crystal  symmetry  system  theory  remark  result
InAlP2:Sn (P-4m2, 12.5% of In sites, [Sn] = 1.4×10²¹ cm⁻³)  -  atomically ordered alloy, neutral dopants on a regular lattice, r2SCAN cell of the dopant-free crystal, SOC off  HSE06 on r²SCAN geometries  not checked against measurements  rigid-band E_F − E_CBM of the pure host at equal electron concentration 0.415 eV; rigid-band density of states at the Fermi level of the undoped host at the same electron concentration 6.9e+21 per eV per cm³
hydroxylated α-cristobalite SiO2(101) (single silanols, 4.9 OH/nm²)  -  reaction O-SnMe3* + H2O → O-SnMe2(OH)* + CH4 (co-reactant's ligand exchange; following O-H* + SnMe4 → O-SnMe3* + CH4; the grafted Sn is bonded to one O of the surface), computational cell spanning 1.63 nm^2  HSE06-D3(BJ)//r²SCAN+rVV10 with a CCSD(T) cluster correction  r2SCAN+rVV10 missed its lab check on barriers  E_act (adsorbed reactants → TS) 1.81 eV; TS energy relative to isolated reactants 1.10 eV; backward activation energy from the adsorbed product complex 2.03 eV
amorphous In-Ga-O with In:Ga = 1:1  -  O atom (bonded to 3 In and 1 Ga; 3.34 Å from the defect) at an O vacancy (charge 0; the missing O was bonded to 1 In and 2 Ga; nearest metals Ga at 1.5 Å, In at 1.6 Å, Ga at 2.6 Å, Ga at 3.3 Å and In at 3.4 Å)  DFT (r2SCAN)  not checked against measurements; a learned potential made the glass; with the core hole its sign may differ  initial-state O 1s core-level binding energy shift relative to the O average in the defect-free film 0.00 eV; initial-state O 1s core-level binding energy shift relative to the same atom in the defect-free structure -0.26 eV
amorphous Ga2O3 (a-Ga2O3)  -  Ga atom (neighbours O at 1.95, 2.00, 2.09, 2.32 and 2.34 Å; H at 1.55 Å; nearest metal Ga at 3.07 Å; 1.55 Å from the defect) at interstitial H (charge -1; as H on metal; nearest metals Ga at 1.6 Å, Ga at 2.8 Å, Ga at 2.9 Å, Ga at 3.0 Å and Ga at 3.2 Å)  HSE06 on r²SCAN geometries  such values missed their lab check; a learned potential made the glass; usually not the lowest form at this charge  NQCC C_Q for Ga-71 -38.3 MHz; quadrupole asymmetry parameter η 0.49
amorphous In-Zn-O with In:Zn = 1:3  -  In atom (with a share of the trapped electrons; neighbours O at 2.12, 2.17, 2.19 and 2.29 Å; nearest metal In at 2.88 Å; 2.2 Å from the defect) at an O vacancy holding one H (charge -1; as H on metal; the missing O was bonded to 2 In and 1 Zn; nearest metals Zn at 1.9 Å, In at 2.1 Å, In at 2.2 Å, Zn at 2.6 Å and Zn at 2.9 Å)  DFT (r2SCAN)  not checked against measurements; a learned potential made the glass; it may ionize in a larger cell; metals trap two of the electrons, and in HSE06 such forms are almost never as stable as charge +1; without the cell's charged background, about 0.2 eV higher per unit of positive charge; with the core hole its sign may differ  initial-state In 1s core-level binding energy shift relative to the In average in the defect-free film -0.03 eV; initial-state In 1s core-level binding energy shift relative to the same atom in the defect-free structure 0.28 eV
elementary step SiH2I2* → SiHI2* + H* over Ni/Si-terminated NiSi(111) with 7.8 Ni adatoms per nm²  -  periodic surface cell of 1.16 square nanometres  RPBE//rev-vdW-DF2  not checked against measurements; the surface itself rearranges; an adsorbate has partly split; an adsorbed state may be short-lived; it may split as it lands  Δ_rE for separately adsorbed species 0.34 eV
GaSb (F-43m) at a substitutional Ca doping level of 5.5×10²⁰ cm⁻³ (Ga-site dopant fraction x = 3.12%)  -  neutral dopant array, unrelaxed cell (undoped r2SCAN+rVV10 lattice), site symmetry 3m, SOC off  LAK on r²SCAN geometries  not checked against measurements; another form is close in energy, and other methods may prefer it  valence band maximum relative to the Fermi level in the undoped crystal with the same hole density and a uniform neutralising background 0.254 eV
rutile germanium dioxide  P42/mnm, no. 136  zinc-for-germanium substitution (Zn_{Ge}), charge 0, spin 1, about Cs symmetry, nucleus: Zn with 6 O at 1.94 to 2.09 Å, part of the defect, 2.09 Å from the atom with the most spin  PBEsol on HSE06 geometries  another electronic state than HSE06's  C_Q(⁶⁷Zn) 10.4 MHz; site spin magnetisation (Voronoi-cell integration) 0.156 electrons